1. subsurface N interstitial in Ru(101̄0), weakest-bound N at 10.1 atoms/nm² (7/cell), most stable site at 2.15–4.3 Å depth, others still adsorbed: rev-vdW-DF2 (remark: this method missed its lab check on pure metals; reference state: metastable, as a structure with two adatoms bonded lies lower) relative energy (on-surface nitrogen taken as zero) 1.54 eV
2. interstitial N in the subsurface of Al-terminated NiAl(100), weakest-bound N at 10.6 atoms/nm² (7/cell), most stable site at 2.15–4.3 Å depth, others still adsorbed: RPBE on rescaled rev-vdW-DF2 geometries (remark: the same calculation in rev-vdW-DF2 missed its lab check on pure metals) relative energy (on-surface nitrogen taken as zero) 3.06 eV
3. subsurface interstitial N under the Si-terminated MnP-type RhSi(011) surface, b < a < c setting, least strongly bound N of an adlayer of 5.1 nm⁻² (4/cell), others kept on the surface, lowest-energy subsurface site ≤ 2.15 Å deep: r2SCAN+rVV10 on rescaled rev-vdW-DF2 geometries (remark: the same calculation in rev-vdW-DF2 missed its lab check on pure metals; reference state: metastable, as a structure with another adatom moved lies lower) relative energy (on-surface nitrogen taken as zero) 0.57 eV
4. interstitial N in the subsurface of Si-terminated NbSi₂(101̄2), weakest-bound N at 4.9 atoms/nm² (5/cell), most stable site at 2.15–4.3 Å depth, others still adsorbed: BEEF-vdW on rescaled rev-vdW-DF2 geometries (remark: the same calculation in rev-vdW-DF2 missed its lab check on pure metals) relative energy (on-surface nitrogen taken as zero) 1.67 eV
5. subsurface N interstitial in Cu(111), weakest-bound N at 5.9 atoms/nm² (3/cell), most stable site at 2.15–4.3 Å depth, others still adsorbed: BEEF-vdW on rescaled rev-vdW-DF2 geometries (remark: the same calculation in rev-vdW-DF2 missed its lab check on pure metals; this atom moved to a lower site on the surface, so it may no longer be the most weakly bound; a whole plane shifted sideways, so it may depend on the slab's size; reference state: metastable, as a structure with two adatoms bonded lies lower) relative energy (on-surface nitrogen taken as zero) 0.47 eV